DFT results

[r2SCAN meta-GGA] TaRh2 (space group Cmcm), -1.2% biaxial strain in the (010) plane: calculated bandgap = 0.0 eV
[r2SCAN meta-GGA] rhombohedral ZnGeN2 (space group R-3m, no. 166), on the lattice of ZnSiN2: calculated bandgap = 1.9 eV [measured: unstrained ZnGeN2 (orthorhombic, Pna21): band gap 3.3 eV]
[BLYP] hexagonal Nb5ZrN6 (space group P-6m2, no. 187): calculated bandgap = 0.0 eV
[HSE06 hybrid DFT] CdAs2 (space group I4122), -1.5% uniaxial strain along [110]: calculated bandgap = 0.8 eV [measured: unstrained CdAs2 (I4122): band gap 1.0 eV (298 K)]
[RS-DDH+SOC] rhombohedral TlCsI2 (space group R3m, no. 160): calculated bandgap = 4.2 eV
[GGA-PBEsol] monoclinic Al4NbTi3 (space group C2/m, no. 12): calculated bandgap = 0.0 eV
[HSE06 hybrid DFT] orthorhombic Al4RuTi (space group Amm2, no. 38): calculated bandgap = 0.0 eV
[HSE06 hybrid DFT] hexagonal Cu2LaSi3 (space group P6/mmm, no. 191): calculated bandgap = 0.0 eV
[HSE06 hybrid DFT] rhombohedral Zn3MgSeTe3 (space group R3m, no. 160): calculated bandgap = 2.3 eV
[HISS] tetragonal Ga2CoSe4 (space group I-42m, no. 121), -1.5% biaxial strain in the (001) plane: calculated bandgap = 2.8 eV
[BLYP] rhombohedral Al2GaB2N5 (space group R3m, no. 160), -2.25% biaxial strain in the (0001) plane: calculated bandgap = 2.6 eV
[r2SCAN meta-GGA] orthorhombic Y3SbSe2 (space group Immm, no. 71), on the lattice of Y3SbTe2: calculated bandgap = 0.0 eV
[HSE06 hybrid DFT] tetragonal Al2HgInZn2 (space group P4mm, no. 99): calculated bandgap = 0.0 eV
[DD-RSH-CAM] B3 BeTe, +6.75% shear strain between [110] and [001]: calculated bandgap = 2.5 eV [measured: unstrained BeTe (zinc blende, F-43m): band gap 2.8 eV (300 K, indirect, optical reflection)]
[PBEsol+DMFT] tetragonal TiGd3O (space group P-4m2, no. 115), on the lattice of Gd3ZrO (remark: 4f levels left out): calculated bandgap = 0.0 eV
[WC] trigonal BiSrKI6 (space group P312, no. 149), on the lattice of KCaBiI6: calculated bandgap = 2.6 eV